Computed values

DFT-PBEsol gives Ca<sub>3</sub>SeTe<sub>2</sub> in P-3m1, No. 164 an electron effective mass of 0.35 electron masses.

r2SCAN+D3(BJ) predicts that ScPS<sub>4</sub> in P-1, No. 2 (-2.25% isotropic strain within the (001) plane) has an electron effective mass of 1.01 electron masses.

DFT-HSE06 gives Cs<sub>2</sub>Mg<sub>2</sub>KTlTe<sub>4</sub> in Cm, No. 8 (under +3% shear between [100] and [010]) an electron effective mass of 0.42 electron masses.

DFT-r2SCAN gives Ba<sub>2</sub>YLuAu<sub>2</sub>Te<sub>6</sub> in C2/m, No. 12 an electron effective mass of 0.77 electron masses.

DFT-PBEsol predicts that HgMg<sub>4</sub>Se<sub>2</sub>Te<sub>3</sub> in R3m, No. 160 (ε_[11-20] = +1.6%, uniaxial) has an electron effective mass of 0.11 electron masses.

DFT-HSE06 gives KBi<sub>2</sub>NbO<sub>6</sub> in R3, No. 146 (remark: doubtful) an electron effective mass of 0.97 electron masses.

DFT-PBEsol predicts that Rb<sub>3</sub>ClBr<sub>2</sub> in P-3m1, No. 164 has an electron effective mass of 0.38 electron masses.

vdW-DF-cx predicts that C<sub>13</sub>H<sub>12</sub>Cl<sub>2</sub>N<sub>2</sub>OZn in P-1, No. 2 (under 2 GPa) has an electron effective mass of 5.03 electron masses.

HLE16 gives C5H5ClISb in P21/m (remark: doubtful) an electron effective mass of 1.43 electron masses.

DFT-r2SCAN gives GaAl<sub>5</sub>P<sub>4</sub>As<sub>2</sub> in Cm, No. 8 (+2% (001) biaxial strain, out-of-plane dimension fixed) an electron effective mass of 0.25 electron masses.

DFT-HSE06 gives Ca<sub>3</sub>Sc<sub>2</sub>O<sub>6</sub> in I4/mmm, No. 139 an electron effective mass of 1.43 electron masses.

TASK gives C3H10Cl2N2O4 in P-1 (remark: doubtful) an electron effective mass of 4.60 electron masses.

DFT-r2SCAN predicts that anticotunnite Li<sub>2</sub>O (under 16 GPa) has an electron effective mass of 1.01 electron masses.

DFT-PBEsol gives Zn$_{3}$HgBeS$_{5}$ in Imm2 an electron effective mass of 0.19 electron masses.

DFT (LDA) gives Sb<sub>4</sub>TeSe<sub>3</sub>Cl<sub>4</sub> in P3m1, No. 156 (-2.4% (0001) biaxial strain, out-of-plane dimension fixed) an electron effective mass of 0.18 electron masses.

PBEsol+D4 predicts that C3H3BrO2 in Cmc21 (at 1 GPa) has an electron effective mass of 2.88 electron masses.

GLLB-SC gives SiH<sub>8</sub> in I-4m2, No. 119 (under 0.5 GPa) (remark: doubtful) an electron effective mass of 1.15 electron masses.

DFT-r2SCAN gives SrNiO<sub>3</sub> in P6<sub>3</sub>mc, No. 186 (-2.25% (11-20) biaxial strain, out-of-plane dimension fixed) (remark: doubtful) an electron effective mass of 1.33 electron masses.

mBJ gives K<sub>2</sub>TeI<sub>6</sub> in R-3, No. 148 an electron effective mass of 0.65 electron masses.

rMS-RPBEl gives Cu3AgNb4O12 in P1 an electron effective mass of 0.95 electron masses.

DFT (LDA) gives LaLiCdAs2 in P3m1 (-1.5% biaxial strain in the (0001) plane) an electron effective mass of 0.40 electron masses.

DFT (LDA) predicts that Ga<sub>5</sub>Al<sub>3</sub>TeSe<sub>7</sub> in P3m1, No. 156 has an electron effective mass of 0.14 electron masses.

DFT-r2SCAN gives SrReF<sub>6</sub> in R-3, No. 148 (remark: doubtful) an electron effective mass of 3.96 electron masses.

DFT-HSE06 gives Na<sub>2</sub>ZnGeTe<sub>4</sub> in I-4, No. 82 (at the lattice parameters of Na<sub>2</sub>ZnSnTe<sub>4</sub>) an electron effective mass of 0.28 electron masses.

AK13 gives Mg4ZnS5 in R3m (+1.5% uniaxial strain along [11-20]) an electron effective mass of 0.45 electron masses.

HLE17 gives Sr<sub>2</sub>GeO<sub>2</sub>S<sub>2</sub> in C2/m, No. 12 an electron effective mass of 0.47 electron masses.

DFT-PBEsol predicts that MgAgCl<sub>3</sub> in P2<sub>1</sub>/m, No. 11 has an electron effective mass of 0.37 electron masses.

optB88-vdW gives BaClI in C2/m, No. 12 (remark: doubtful) an electron effective mass of 1.12 electron masses.

r2SCAN+rVV10 predicts that Te<sub>2</sub>Se in P6<sub>3</sub>mc, No. 186 (ε_[0001] = -1.5%, uniaxial) has an electron effective mass of 0.11 electron masses.

AM05 predicts that Na<sub>2</sub>LiAu<sub>3</sub>C<sub>6</sub> in R32, No. 155 has an electron effective mass of 0.32 electron masses.

HSE06+D3(BJ) gives C6H4Br2O2S in Pc (+2% biaxial strain in the (001) plane) an electron effective mass of 0.95 electron masses.

DFT-HSE06 predicts that H<sub>2</sub>CdF<sub>4</sub> in C2/m, No. 12 (under 5 GPa) has an electron effective mass of 0.49 electron masses.